orthorhombic Ag$_{2}$Se | r²SCAN | shortest Ag–Se bond length 2.65 angstrom
tetragonal Ag$_{2}$CuPS$_{4}$ (space group I$\bar{4}$) | r²SCAN (remark: signs depend on the cell's orientation) | electro-optical coefficient r63 -2.15 pm/V | electro-optical coefficient r13 -1.79 pm/V | electro-optical coefficient r41 -1.42 pm/V | electro-optical coefficient r51 -1.19 pm/V
γ0-Li$_{2}$ZnSiO$_{4}$ | r²SCAN | largest phonon frequency in the Brillouin zone 1029 cm⁻¹ | highest LO phonon frequency at Γ 1029 cm⁻¹ | phonon band center 449 cm⁻¹ | Θ$_{D}$ from the first moment of the phonon DOS 862 K | largest phonon band gap 201 cm⁻¹ | ZPE 83.6 meV per atom
rhombohedral Sr$_{6}$CdHf(BO$_{3}$)$_{6}$ (space group R$\bar{3}$), calculated at 300 K | r²SCAN | 3rd-order/2nd-order force ratio in percent for thermal displacements with classical statistics 14 | percentage contribution of four-phonon processes to the scattering of heat-carrying phonons 11 | tunnelling contribution as a percentage of thermal conductivity 27
anatase HfO$_{2}$ (space group I4$_{1}$/amd), calculated at 300 K | r²SCAN | a-axis lattice thermal conductivity 20 W/(m·K) | lattice thermal conductivity along [010] 20 W/(m·K) | lattice thermal conductivity κ$_{l}$ in the c direction 8.5 W/(m·K); vs experimental value: HfO2 (phase not stated): thermal conductivity = 1.14 W/(m K) (298 to 698 K)
β′-MoO$_{3}$, calculated at 600 K | r²SCAN | frequency ω at which the normalized cumulative κ$_{L}$ reaches 50% 95 cm⁻¹ | frequency ω at which the normalized cumulative κ$_{L}$ reaches 90% 674 cm⁻¹
BaCa4Te5 (space group C2/m) | r2SCAN+rVV10 | Ba-projected ⟨ω$_{ph}$⟩ 92 cm⁻¹ | Ca-projected ⟨ω$_{ph}$⟩ 152 cm⁻¹ | Te-projected ⟨ω$_{ph}$⟩ 91 cm⁻¹
Ag2HgGeSe2S2 (space group Fmm2) | r2SCAN+rVV10 | percentage lattice strain Δa/a at 1% volume dilatation 0.44 | relative change in lattice constant b (%) for a volume expansion of 1% 0.27 | per cent change in c-axis length for a unit-cell volume change of 1 per cent 0.29
monoclinic Co$_{2}$(OH)$_{3}$Cl (space group C2/m) | r2SCAN+U | mean force-constant self-term for Co 174 N/m | mean force-constant self-term for O 400 N/m | mean force-constant self-term for H 280 N/m | mean force-constant self-term for Cl 60 N/m
Ca3MnN3 (space group Cmcm), at 600 K | r²SCAN | frequency ω at which the normalized cumulative κ$_{L}$ reaches 50% 85 cm⁻¹ | frequency ω at which the normalized cumulative κ$_{L}$ reaches 90% 219 cm⁻¹
tetragonal MgZnSe$_{2}$ (space group P$\bar{4}$m2), positive charge carriers (holes) | PBEsol on HSE06 bands + SOC | energy of the highest-frequency phonon mode 43 meV
alpha-NaAsF$_{6}$, positive charge carriers (holes) | HSE06 + SOC (remark: The holes are so heavy that they may hop rather than move in bands, which the calculation assumes) | (PF/τ)_max (300 K) 3.5 ×10¹⁰ W/(m K² s) | (PF/τ)_max (600 K) 3.6 ×10¹⁰ W/(m K² s) | (PF/τ)_max (900 K) 3.3 ×10¹⁰ W/(m K² s)
Cu3MgScSe4 (space group P-43m) | r²SCAN (remark: signs depend on the cell's orientation) | piezoelectric modulus d$_{14}$ 4.0 pC/N
monoclinic InTeBr (space group P2$_{1}$/c) | r2SCAN + SOC | undoped Seebeck coefficient at 900 K -192 uV/K
PrCrTeO6 (space group P-31c), evaluated at temperature T = 600 K | r2SCAN+U | lattice contribution to the thermal conductivity 4.0 W/(m·K) | monoisotopic lattice thermal conductivity 4.0 W/(m·K) | lattice thermal conductivity of a polycrystal with 100 nm grains 3.3 W/(m·K) | phonon thermal diffusivity D$_{ph}$ 1.4 mm²/s | volumetric specific heat at constant volume 2.87 MJ/(m³ K) | heat-capacity-weighted relative anharmonic linewidth (% of phonon frequency) 2.2
Ba4Sn3O10 (space group I4/mmm), at 300 K | r²SCAN | a-axis lattice thermal conductivity 6.4 W/(m·K) | lattice thermal conductivity along [010] 6.4 W/(m·K) | lattice thermal conductivity κ$_{l}$ in the c direction 3.2 W/(m·K)